First-principles data

formula  space group  case  method  result
TiMoTe4 (titanium molybdenum telluride)  No. 164  -  r²SCAN+rVV10  density of states within about 0.4 eV of the Fermi level 0.295 states/eV per atom
LaCoGe (lanthanum cobalt germanide)  No. 129  V(Ge)⁰, 24-atom cell  r2SCAN meta-GGA  density of states within about 0.4 eV of the Fermi level 0.822 states/eV per atom; spin polarisation near the Fermi level -0.39 %; net spin moment of the cell 5.028 μB; largest spin moment on one atom 0.780 μB
In5GaTe4Se2  P3m1  -  SOGGA  density of states within about 0.4 eV of the Fermi level 0.433 states/eV per atom
ScHfAl4 intermetallic  No. 216  Sc(Al)⁰, 48-atom cell  HSE06 hybrid DFT  density of states within about 0.4 eV of the Fermi level 0.335 states/eV per atom
BaSrPtZn intermetallic  No. 160  Ca(Sr), 1 in 7  r²SCAN+SOC  density of states within about 0.4 eV of the Fermi level 0.703 states/eV per atom
ZrMoN2 (zirconium molybdenum nitride)  No. 187  P(N) (next to 3 Mo and 2 Zr), 1 in 16  DFT-LDA  density of states within about 0.4 eV of the Fermi level 0.459 states/eV per atom
MoPtNi2 intermetallic  No. 139  V(Ni)⁰, 32-atom cell  optB88-vdW  density of states within about 0.4 eV of the Fermi level 0.874 states/eV per atom
Rh3Sn4 intermetallic  No. 166  Cu(Rh) (next to 2 Rh and 6 Sn), 1 in 12  DFT (PBEsol)  density of states within about 0.4 eV of the Fermi level 0.420 states/eV per atom